DFT results

* gaseous ScCl2(NHMe), name: dichloro(methylamido)scandium: ωB97M-V//ωB97X-D3(BJ) weight of Sc-centered 3d orbitals in the relaxed anion's excess-electron orbital 56 %, weight of Sc-centered 4s orbitals in the relaxed anion's excess-electron orbital 29 %, added-electron orbital character not attributable to occupied free-atom shells (geometry-optimized anion) 15 %, root-mean-square orbital radius r_rms of the excess electron (relaxed anion) 1.8 Å
* neutral Ca atom interacting with a neutral Ga atom in vacuum, zero of energy at infinitely separated atoms, lowest electronic state obtained: scalar-relativistic MP2 (remark: not checked against measurements) interatomic potential energy U(r) at r = 1.8 Å 5.758 eV, interatomic potential energy U(r) at r = 2 Å 2.856 eV, interatomic potential energy U(r) at r = 2.2 Å 1.292 eV, interatomic potential energy U(r) at r = 2.4 Å 0.534 eV, interatomic potential energy U(r) at r = 2.6 Å 0.251 eV
* a free-standing (110) film of 4 cation layers cut from polar orthorhombic (Pmn21) HfO2, indexed on a 3.4 × 5.1 × 3.8 Å cell, bare: r2SCAN+rVV10 (remark: not checked against measurements) layer-averaged bond length for cation layer 1 (layer 1 outermost, both faces averaged) 2.114 Å, layer-averaged bond length for cation layer 2 (layer 1 outermost, both faces averaged) 2.127 Å
* splitting of an adsorbed Si2Cl6 molecule into 2 SiCl3 adspecies on Ni/Si-terminated NiSi(111): rev-vdW-DF2 (remark: not checked against measurements) Δ_rE for separately adsorbed species -1.79 eV
* Si3≡Si• dangling bond near the Si2N2O/Si(001) interface, 1.0 Å into the Si from interface 2, total charge +1, reaction: Si-H → bare Si + H in a nearby bond: HSE06 hybrid DFT (remark: one path at one site in one model; the products have a lower arrangement; this method missed its lab check) energy of the final state relative to the neutral passivated site alone and a hole at the valence edge of Si 1.63 eV
* TS for gas-phase activation of Si2H6 by RuCl2(CO)2 via oxidative addition to form Ru(SiH3)2Cl2(CO)2, triplet pathway: ωB97X-D3(BJ) breaking Si-Si bond distance 2.49 Å, MBO of the breaking Si–Si bond 0.59, Ru-Si distance (shorter forming bond) 2.52 Å, Ru-Si Mayer bond order (shorter forming bond) 0.59, Ru-Si distance (longer forming bond) 2.64 Å, Ru-Si Mayer bond order (longer forming bond) 0.47
* gaseous TaBr5, 10 Pa mixed with 100 Pa of N2: unimolecular rate theory on CCSD(T)//PBE0-D3(BJ) (remark: the same calculation in ωB97M-V missed its lab check on main-group rates) log10 of the upper-bound overall first-order rate of one-step unimolecular decomposition in s⁻¹ at 100 °C -20.7, log10 of the upper-bound overall first-order rate of one-step unimolecular decomposition in s⁻¹ at 200 °C -12.8, log10 of the upper-bound overall first-order rate of one-step unimolecular decomposition in s⁻¹ at 300 °C -7.7, log10 of the upper-bound overall first-order rate of one-step unimolecular decomposition in s⁻¹ at 400 °C -4.2, lower bound on the temperature at which the total one-step unimolecular decomposition rate reaches 0.01 s⁻¹ 490 °C
* monoclinic Hf0.5Zr0.5O2 (P21/c) alloyed with Ce at 3.12% of the metal sites, no applied stress, one SQS realization with cell contents Zr16Hf15CeO64: HSE06 hybrid DFT (remark: not checked against measurements) mean optical dielectric constant 4.42
* a-InGaZnO (In:Ga:Zn = 10:1:1), O atom (bonded to 4 In; 3.37 Å from the defect) at an O vacancy holding one H (charge -1; as H on metal; the missing O was bonded to 4 In; nearest metals In at 2.2 Å, In at 2.4 Å, In at 2.5 Å, In at 2.6 Å and In at 2.6 Å): r2SCAN meta-GGA (remark: such values missed their lab check; a learned potential made the glass; it may ionize in a larger cell; metals trap two of the electrons, and in HSE06 such forms are almost never as stable as charge +1) NQCC C_Q for ¹⁷O -2.15 MHz, asymmetry parameter of the nuclear quadrupole interaction 0.81
* hexagonal La2O3 in P-3m1, Ag interstitial (Ag_i), Δμ_i = 0 for all elements, relative to the elemental phases: HSE06 hybrid DFT (remark: a lower state may be missing; not checked against measurements) formation energy ΔE_f with the Fermi level at the center of the bandgap 3.42 eV, equilibrium charge state for a mid-gap Fermi level 1 e, formation energy at the VBM for charge state +3 -0.51 eV, formation energy at the VBM for charge state +2 0.02 eV, formation energy at the VBM for charge state +1 0.79 eV, formation energy at the VBM for charge state -1 8.77 eV
* Cp adsorbed on Ru(0001): rev-vdW-DF2 adsorbate net charge from Bader charge analysis -0.32 e, adsorption-induced work function change at a coverage of one adsorbate per 1.02 nm² -0.83 eV, highest harmonic vibrational frequency of the adsorbate 3100 cm-1
* gaseous GeH2(AsH3): PBE0-D3(BJ) Ge-L bond length (L bound through H) 1.591 Å, Ge-L bond length (L bound through As) 2.527 Å, partial charge on the central Ge from IAO population analysis -0.13 e, Bader charge of the central Ge atom 0.65 e
* gas-phase dissociation YMe3 → YMe2 + CH3: B2GP-PLYP-D3(BJ)//ωB97X-D3(BJ) (remark: not checked against measurements) bond dissociation energy D_0 2.70 eV
* w-AlN:Gd with Gd at 16.7% of cation sites, (0001) growth plane, -2% biaxial strain, disorder represented by a single quasi-random Al40Gd8N48 supercell: GGA-PBEsol (remark: the same calculation in r2SCAN+rVV10 missed its lab check) optical dielectric constant normal to the c-axis 5.28, ε_∞ parallel to c 5.45
* a-InGaZnO (In:Ga:Zn = 2:1:1), Zn atom (bonded to 4 O; 3.17 Å from the defect) at an O vacancy holding one H (charge +1; as H on metal; the missing O was bonded to 1 In and 2 Ga; nearest metals Ga at 1.8 Å, In at 2.0 Å, Ga at 2.7 Å, Zn at 3.2 Å and In at 3.3 Å): r2SCAN meta-GGA (remark: not checked against measurements; a learned potential made the glass; without the cell's charged background, about 0.2 eV higher per unit of positive charge; with the core hole its sign may differ) Zn 1s XPS binding energy shift (initial-state approximation) referenced to the mean of all Zn sites in the defect-free film 0.17 eV, Zn 1s binding energy shift without final-state effects, relative to the same atom in the absence of the defect -0.03 eV
* gas-phase reaction Te(SH)2 → Te(SH) + SH: r2SCAN-D4//PBE0-D3(BJ) (remark: not checked against measurements) reaction enthalpy for bond cleavage at 298 K 214.1 kJ mol⁻¹
* β-Si3N4(0001) with 6.0 NH2 and 6.0 NH per nm², S atom (bonded to N of the surface; accepting 2 H bonds from N) of adsorbed atomic S, coverage 0.67 per nm²: HSE06 ΔSCF on r2SCAN+rVV10 geometries (remark: not checked against measurements; at best metastable, as a reacted form is lower) S 2p3/2 chemical shift referenced to the sulfur atom bonded to 2 H in the free H2S molecule -5.00 eV
* bare C54-TiSi2(001), surface Si atom (bonded to 2 Si and 3 Ti, and to O of the adsorbate; level with the adsorbate-free surface's top heavy atom) beside intact adsorbed acetone, coverage 0.64 per nm²: RPBE ΔSCF on r2SCAN+rVV10 geometries (remark: its lab check passed, but had no case like this; the thin slab distorts; the surface is metastable, as it has a lower form) Si 2p3/2 core-level binding energy relative to E_F (calibrated against one experimental peak) 99.85 eV, ΔBE(Si 2p3/2) vs. the substrate peak 0.78 eV
* Pt on free-standing pristine graphene under +2% biaxial strain (tensile): HSE06+rVV10 on r2SCAN+rVV10 geometries (remark: not checked against measurements; assumes that the spin changes freely) energy barrier for passing through the monolayer from the landing site 9.35 eV
* first intermediate in the aqueous cleavage of the Ge-Si bond of GeHF2-SiH3 (a cluster model of SiGe) by F⁻, 3 further explicit waters, etchant at 1 mol/L, associative path; at this point: adduct: B3LYP-D4/C-PCM Ge–Si(leaving group) distance 2.389 Å
* diamond cubic Si in Fd-3m, C on Si's site next to interstitial H, charge 0, spin 1/2, about C3v symmetry, nucleus: Si with 4 Si at 2.31 to 2.35 Å, 2.31 Å from the atom with the most spin, mean of 3 alike: HSE06 hybrid DFT (remark: the isotropic part lacks core polarization) ²⁹Si HFC A_xx (principal value of smallest magnitude) 13.5 MHz, intermediate-magnitude principal value of the ²⁹Si hyperfine tensor 14.1 MHz, ²⁹Si A-tensor eigenvalue of greatest magnitude 16.6 MHz
* amorphous InGaZnO4 of low density (4.75 g/cm³), O atom (bonded to 1 In, 1 Ga and 1 Zn; 3.98 Å from the defect) at an O vacancy holding one H (charge +1; as H on metal; the missing O was bonded to 2 In, 1 Ga and 1 Zn; nearest metals Ga at 2.0 Å, In at 2.0 Å, In at 2.5 Å, Zn at 2.8 Å and Zn at 3.5 Å): LAK on r2SCAN geometries (remark: such values missed their lab check; a learned potential made the glass) NQCC C_Q for ¹⁷O 4.50 MHz
* the gas-phase reaction Pt(hfac)2 + H2O → Pt(OH)(hfac) + Hhfac, hfac: hexafluoroacetylacetonato: PBE0-D3(BJ) (remark: not checked against measurements) enthalpy of reaction at 298 K 213.8 kJ mol⁻¹, reaction entropy at a temperature of 298 K and a pressure of 1 bar 85 J/(mol K)
* polar orthorhombic (Pca21) ZrO2 with Ti on 9.38% of the cation sites, stress-free, one quasi-random Zr29Ti3O64 cell: GGA-PBEsol (remark: not checked against measurements) mean optical dielectric constant 5.68